Q: What does TPSS give for boron incorporated on the carbon sublattice (site 4 of 5) in GeC (space group P3m1, trigonal) (1/15 substitution)?
A: The theoretical largest gap near E_F is 1.479 eV and the theoretical occupied-unoccupied gap is 0.000 eV.

Task: estimate the r²SCAN result for TiMgF6 (space group R-3, rhombohedral) (remark: doubtful: the cell may not be fully relaxed).
Answer: unit-cell parameter a 5.423 angstrom and cell length c 13.31 angstrom

Q: What does HISS give for the (010) face of Ag4SiSe4 (space group Cm, monoclinic) (t_film = 17.6 Å)?
A: The IP is 6.3 eV.

Q: What does TASK give for antimony incorporated on the cadmium sublattice in ZnCdMg2Se4 (space group P3m1, trigonal) (1/4 substitution)?
A: The theoretical largest gap near E_F is 0.688 eV and the theoretical occupied-unoccupied gap is 0.456 eV.

Q: What does HSE06 give for the (001) face of In4IrLa (space group Pmma, orthorhombic) (t_film = 22.3 Å)?
A: The D(E) averaged from about 0.2 eV below to about 0.2 eV above E_F is 0.233 states/eV per atom.

Task: estimate the PBEsol result for the (100) face of Pt2ThB2C (space group I4/mmm, tetragonal) (t_film = 5.7 Å).
Answer: surface energy σ 2.3 J m-2

Task: estimate the PET-OMat-S (machine-learned potential) result for CdIn2SnAs3P (space group Cm).
Answer: incompressibility 50 GPa

Task: estimate the r2SCAN+rVV10 result for tellurium incorporated on the chlorine sublattice (site 2 of 2) in Fr2AsCl5 (space group I4mm, tetragonal) (1/20 substitution) (remark: doubtful: it includes the strain energy of another functional's geometry).
Answer: substitution energy 3.0 eV

Q: What does r²SCAN give for phosphorus incorporated on the arsenic sublattice (site 1 of 3) in Cu3AuBa2As4 (space group C222, orthorhombic) (1/12 substitution)?
A: The D(E) averaged from about 0.4 eV below to about 0.4 eV above E_F is 0.362 states/eV per atom.

Task: estimate the PBEsol result for the (010) surface of Y3Ag2Si4 (space group C2/m) (6.3 Å film).
Answer: D(E) averaged from about 0.2 eV below to about 0.2 eV above E_F 0.618 states/eV per atom

Q: What does PBEsol give for the (11-20) face of SnGe4S4Te (space group R3m, rhombohedral) (t_film = 3.9 Å)?
A: The theoretical band-gap energy is 1.1 eV.

Q: What does HSE06 give for P substituting for S in Pb4SnSSe4 (space group R3m) (1 in 4)?
A: The theoretical largest gap near E_F is 0.311 eV and the theoretical occupied-unoccupied gap is 0.000 eV.

Q: What does PBEsol give for a neutral indium antisite on the cobalt site in In2CuCo (space group P6/mmm, hexagonal) (supercell of 36 atoms)?
A: The D(E) averaged from about 0.4 eV below to about 0.4 eV above E_F is 0.644 states/eV per atom, the spin polarisation in the vicinity of the Fermi level is -42.87 %, the total spin magnetic moment of the cell is 5.906 μB and the largest single-site spin moment (m_max) is 0.802 μB.

Task: estimate the r²SCAN result for the (110) face of SnGe3 (space group Pmm2, orthorhombic) (film thickness: 7.1 Å, termination: H).
Answer: film thickness t between the outermost non-hydrogen atom centers 5.842 angstrom and d_min (non-H atoms only) 2.432 angstrom

Q: What does LDA give for a neutral zirconium antisite on the vanadium site in VZrO4F (space group C2/m, monoclinic) (28-atom cell, chemical potentials of the pure elements) (remark: doubtful: it includes the strain energy of another functional's geometry)?
A: The E_form is 0.5 eV.

Q: What does r²SCAN give for Co3Ca2O8 (space group C2/m, monoclinic)?
A: The unit-cell parameter a is 10.89 angstrom, the unit-cell edge length b is 5.713 angstrom and the cell length c is 4.884 angstrom.